DFT-HSE06 run on α-Al2O3 (R-3c), C–C defect pair (CO–CO) (remark: a level of C_O–C_O may be missing) finished: complex binding energy (positive means attraction) for E_F at midgap = 3.15 eV, complex binding energy (positive means attraction) for neutral pair from neutral constituents = 3.69 eV
r2SCAN+rVV10 run on PtB2S4O16 (P-1) finished: monolayer electron affinity = 4.71 eV, vertical distance between the top and bottom atoms of a layer = 5.44 Å, bulk interlayer spacing = 5.21 Å, shortest interlayer contact = 2.90 Å
DFT-HSE06 run on Sr6CoC2N7(110) slab (P21212), top layer Sr, then N, from the bulk band edges (remark: The ionisation energy lies outside the usual range, so it may be wrong) finished: ionization potential (IP) = 2.68 eV
DFT-r2SCAN run on In4AuEu(001) slab (Cmcm), top layer a half layer of EuAuIn, then In finished: E_vac − E_F = 3.64 eV
DFT-r2SCAN run on Ir4NiY2Si3(112) slab (P-4m2), top layer IrSi, then Y2NiIr2Si finished: E_vac − E_F = 4.44 eV
DFT-r2SCAN run on MgSrGe (Pnma), neutral Mg vacancy (VMg), Mg-rich finished: unrelaxed defect formation energy = 1.83 eV, total magnetic moment change ΔM = 0.0 μB
DFT-r2SCAN run on GaBaN(11-2) slab (C2/m), top layer Ga, then Ba2N2 finished: isotropic surface stress f (tensile positive) = 0.3 N/m
r2SCAN with HSE06 band edges run on Zn3MgSe4 (I-42m), Zn antisite on the Mg site (ZnMg), in the growth that favours it most finished: formation energy in the +2 charge state with the Fermi level at the valence band maximum = 0.78 eV, formation energy in the 0 charge state with the Fermi level at the valence band maximum = -0.03 eV
DFT-HSE06 run on ZnCd2MgO4 (Imma), substitutional Ho impurity at the Cd site (HoCd), site 4d at 0.25 0.25 0.75 (remark: further charges may be stable; 4f levels left out) finished: charge-state transition level (+1/0) referenced to the VBM = 1.92 eV, charge-state transition level (+1/0) under the CBM = 0.00 eV
r2SCAN with HSE06 band edges run on GaIn3O6 (Ia-3), O vacancy (VO) (remark: further charges may be stable) finished: PL band width W(300 K) for hole capture by the +1 state = 0.51 eV
r2SCAN with HSE06 band edges run on AgCuHgSiS4 (I-4), Ag on Hg's site, in the growth that favours it most finished: formation energy in the 0 charge state with the Fermi level at the valence band maximum = 0.85 eV, formation energy in the -1 charge state with the Fermi level at the valence band maximum = 0.95 eV
DFT-r2SCAN run on ferroelectric TaLiO3, electron self-trapping finished: polaron self-trapping energy = 0.17 eV, level position below the CBM = 0.91 eV, strain energy of the distorted lattice = 0.74 eV